DFT results

| crystal | theory | remark | result |
|---|---|---|---|
| trigonal Te(101̄0)/tetragonal AlInAs₂(001) [zincblende (100)] junction | r2SCAN+rVV10 | - | work of interfacial separation 0.71 J/m2; smallest cross-interface atomic separation 2.66 angstrom; interfacial dipole 0.21 eV |
| cubic LaPd₃(110)/cubic Y₃Al₅O₁₂(110) junction | r2SCAN+rVV10 | - | smallest cross-interface atomic separation 2.23 angstrom |
| bilayer Ta2CS2 | r2SCAN+rVV10 | this method failed a lab check: work of separation | interlayer separation energy 0.389 J/m2 |
| PdSn3 on AlN(0001) | r2SCAN with HSE06 band edges | this method failed its lab check | n-type Schottky barrier 2.29 eV; p-type Schottky barrier 3.32 eV |
| cubic Pt(111) on a rhombohedral ZnPdF₆(011̄2) substrate | r2SCAN+rVV10 with HSE06 band edges | this method failed a lab check: a barrier's change between two metals on one substrate | n-type Schottky barrier 0.65 eV; p-type Schottky barrier 3.25 eV |
| interface between Pt(111) and GeO₂(110) (rutile type) | r2SCAN+rVV10 | this method failed a lab check: a work of adhesion's change between two substrates | work of separation (WoS) 0.83 J/m2; adhesion work (no more than twice the surface energy of the metal) 0.83 J/m2; contact angle 127 ° |
| rhombohedral AgInO₂(011̄2) on top of cubic MgO(100) | r2SCAN+rVV10 with HSE06 band edges | - | VBM of AgInO₂ relative to MgO 0.90 eV; CBM of AgInO₂ relative to MgO -4.18 eV |
| tetragonal CuInS₂(101)/tetragonal ZnSnP₂(101) junction, fit 2 | r2SCAN+rVV10 | - | work of separation (WoS) 1.13 J/m2; min. cross-interface atomic distance 2.19 angstrom; interfacial dipole 0.20 eV |
| a-Al₂O₃ with a Fe₃Mg overlayer | r2SCAN | a learned potential made the glass | metal work function after separation from the dielectric 3.403 eV; unrelaxed W_sep 1.950 J/m2 |
| hexagonal BeO(112̄0)/hexagonal WN(101̄0) junction | r2SCAN+rVV10 | this method missed its lab check | out-of-plane optical permittivity ε_∞,⊥ of the film 2.95 |
| Pbcn BiVO4(010) on P-3m1 La2O3(01-11) | r2SCAN+rVV10 | - | work of interfacial separation 0.84 J/m2; smallest cross-interface atomic separation 2.17 angstrom; interfacial dipole 1.69 eV |
| interface between Pd(001) and bixbyite-type Y₂O₃(110) | r2SCAN+rVV10 | this method failed a lab check: a work of adhesion's change between two substrates | work of separation (WoS) 1.62 J/m2; adhesion work (no more than twice the surface energy of the metal) 1.62 J/m2; contact angle 103 ° |